| compound | case | theory | remark | relative energy with respect to the ferroelectric Pca2_1 film [meV per formula unit] |
|---|---|---|---|---|
| In-doped polar orthorhombic ZrO2 (Pca2₁) with In on 6.25% of cation sites and charge-compensating vacancies on 1.56% of O sites | clamped to the polar phase's (001) plane at +2% biaxial strain, in its own lowest orientation, one quasi-random Zr30In2O63 cell | DFT-PBEsol | not checked against measurements | -12.0 |